First-principles data

## B2 PtZr
GGA-PBE results
remark: without LO-TO splitting
highest zone-center phonon frequency: 117 cm-1

## cupric telluride (CuTe), nanosheet, biaxially strained in plane by +4.5%
GGA-PBEsol results
remark: without LO-TO splitting
highest zone-center phonon frequency: 187 cm-1

## TiSnSi2O8 (space group Pm)
MACE-MPA-0 (machine-learned potential) results
remark: without LO-TO splitting
highest zone-center phonon frequency: 863 cm-1

## ScInCS (space group P3m1)
r2SCAN+rVV10 results
remark: without LO-TO splitting
highest zone-center phonon frequency: 629 cm-1

## rhombohedral MgGeCSe (space group No. 160)
MACE-MPA-0 (machine-learned potential) results
remark: without LO-TO splitting
highest zone-center phonon frequency: 604 cm-1

## trigonal Al2AsP (space group No. 156)
GFN1-xTB (tight binding) results
remark: without LO-TO splitting
highest zone-center phonon frequency: 389 cm-1

## trigonal Hg3S2Se (space group No. 164), lattice parameters set to Pb3S2Se values
PET-OMAD-S (machine-learned potential) results
remark: without LO-TO splitting
highest zone-center phonon frequency: 115 cm-1

## hexagonal Mn2CO (space group No. 187)
SevenNet-0 (machine-learned potential) results
remark: without LO-TO splitting
highest zone-center phonon frequency: 614 cm-1